Calculated properties

We ran GGA-PBEsol on a sheet of TiZrSe2Te2 (remark: doubtful) and found that its density of states within about 0.2 eV of the Fermi level is 0.276 states/eV per atom.
When monoclinic TaIrO₄ (P2₁/c) (at a pressure of 10 GPa) is calculated with r²SCAN+D3(BJ)-ATM, the volume is 10 Å³/atom.
When hexagonal HfMoN₂ (P-6m2) (in the HfZrN₂ lattice) is calculated with LDA (remark: doubtful), the mean Fermi velocity is 3.315 10⁵ m/s.
When monoclinic HfZr₆CN₆ (Cm) (+1.5% (100) biaxial strain) is calculated with LDA, the volume is 12 Å³/atom.
When trigonal PtPdTe₂Se₂ (P3m1) (+2% uniaxial strain parallel to [11-20]) is calculated with PET-MAD-S 1.6 (machine-learned potential), the volume is 23 Å³/atom.
We ran HSE on monoclinic Ca₄PNbS₈ (C2/m) and found that its calculated band gap is 0.0 eV.
We ran r²SCAN on rhombohedral AlH₃ (R-3c) (-1% uniaxial strain parallel to [0001]) (remark: without LO-TO splitting) and found that its highest zone-center phonon is 2069 cm-1.
When NaScHf2O6 (I-42m) is calculated with GGA-PBEsol, the density is 7.114 g/cm³, the mean distance to the nearest neighbour is 2.125 Å, the lattice constant a is 5.458 Å, the lattice constant c is 8.164 Å and the mean distance from the Sc site to its 4 nearest neighbours is 2.133 Å.